Calculated properties

Task: estimate the PBEsol + non-self-consistent spin-orbit coupling on rescaled r2SCAN geometries result for a freestanding 1.3-nm-diameter nanowire oriented along the [001] direction of hafnium disilicide (HfSi₂) [Cmcm, no. 63] (30 atoms per unit cell, composition Hf₁₀Si₂₀, T = 300 K, transport along the wire axis) (remark: not checked against measurements).
Answer: ballistic conductance (Fermi level shifted by -0.2 eV) 4.58 G₀, ballistic conductance (Fermi level shifted by -0.1 eV) 4.15 G₀, ballistic conductance (Fermi level shifted by +0.1 eV) 6.26 G₀ and ballistic conductance (Fermi level shifted by +0.2 eV) 7.15 G₀